Computed values

## RbCaI3 (Pnma)
r²SCAN results
ρ: 3.84 g/cc
energy relative to competing phases: 10 meV atom⁻¹
E_coh: 3.14 eV/atom

## zinc-blende HgSe (F-43m, No. 216)
r²SCAN+rVV10 results
ρ: 8.00 g/cc
energy relative to competing phases: 24 meV atom⁻¹
Fermi-level density of states: 0.01 per eV per atom
experimental value: density 8.25 g/cm³ (sphalerite)

## Sb1 Se1 Th1 (Immm, No. 71)
r²SCAN results
ρ: 8.12 g/cc
E_coh: 5.14 eV/atom
Fermi-level density of states: 0.106 per eV per atom

## Li2IrAl (F-43m)
r²SCAN results
ρ: 7.38 g/cc
E_coh: 3.96 eV/atom
Fermi-level density of states: 0.27 per eV per atom

## Li6CuCo2O6F3 (P-31m)
r²SCAN+U results
ρ: 4.29 g/cc
energy relative to competing phases: 9 meV atom⁻¹

## I1 O3 Rb1 (R3m, No. 160)
r²SCAN results
ρ: 4.62 g/cc
energy relative to competing phases: -115 meV atom⁻¹
E_coh: 3.11 eV/atom
experimental value: density 4.471 g/cm³ (305 K)

## O2 Zr1 (Pnma, No. 62)
GGA-PBE results
ρ: 5.60 g/cc
energy relative to competing phases: 21 meV atom⁻¹
E_coh: 7.55 eV/atom
experimental value: O2 Zr1 (monoclinic, P21/c): cohesive energy 7.562 eV per atom (0 K); O2 Zr1 (phase not stated): density 5.8 g/cm³ (ceramic, 298 K)

## Bi2 K2 Tl1 (Pnma, No. 62)
r²SCAN+rVV10 results
ρ: 5.99 g/cc
energy relative to competing phases: 29 meV atom⁻¹
E_coh: 2.22 eV/atom

## Br1 Lu1 S1 (Pmmn, No. 59)
r²SCAN+D4 results
ρ: 5.63 g/cc
energy relative to competing phases: -15 meV atom⁻¹
experimental value: density 5.67 g/cm³ (FeOCl type, X-ray density)

## Ca1 Cu1 P1 (P63/mmc, No. 194)
r²SCAN+rVV10 results
ρ: 4.11 g/cc
energy relative to competing phases: -125 meV atom⁻¹
E_coh: 4.30 eV/atom
Fermi-level density of states: 0.04 per eV per atom

## TlI-type AgCl (Cmcm, No. 63)
r²SCAN results
ρ: 5.83 g/cc
energy relative to competing phases: 30 meV atom⁻¹
E_coh: 2.70 eV/atom
experimental value: AgCl (Fm-3m): cohesive energy 127 kcal/mol, or 2.75 eV per atom; AgCl (face centered cubic, Fm-3m): density 5.56 g/cm³

## Cu2 La1 (P6/mmm, No. 191)
r²SCAN+rVV10 results
ρ: 7.26 g/cc
energy relative to competing phases: -29 meV atom⁻¹
E_coh: 4.34 eV/atom
Fermi-level density of states: 0.57 per eV per atom